DFT results

With RPBE + transition-state theory with r²SCAN vibrations, we obtain for the W atom adsorbed on Si-terminated WSi2(101) (C11b phase) (ideal cut, lowest-energy termination) (remark: the same calculation in r2SCAN missed its lab check on pure metals' adatoms; a lower path may exist; uses lower magnetic states in which it wasn't relaxed; this ideal face wouldn't be stable in equilibrium) a log10 D_defect (cm²/s) at 300 °C, ⊥ [010] of -17.6.
With r²SCAN + transition-state theory with r²SCAN vibrations, we obtain for Si–vacancy pair on the Mo sublattice in moly disilicide (I4/mmm) (remark: this method missed its lab check on diffusion in compounds; a lower path may exist) a log₁₀(D_d / cm² s⁻¹) of the defect itself at 300 °C, perpendicular to the c axis of -38.9.
Calculations on the Ni adatom on Ni/Si-terminated δ-Ni2Si(101) (ideal cut, lowest-energy termination) with PBEsol + transition-state theory with r²SCAN vibrations (remark: the same calculation in r2SCAN missed its lab check on pure metals' adatoms; a lower path may exist; uses lower magnetic states in which it wasn't relaxed) yield a log10 D_defect (cm²/s) at 300 °C, ⊥ [010] of -14.1, a log10 surface mass diffusivity δD [cm³/s], stoichiometric crystal, across [010], 100 °C of -37.8, a log10 surface mass diffusivity δD [cm³/s], stoichiometric crystal, across [010], 300 °C of -27.6 and a log10 surface mass diffusivity δD [cm³/s], stoichiometric crystal, across [010], 400 °C of -24.8.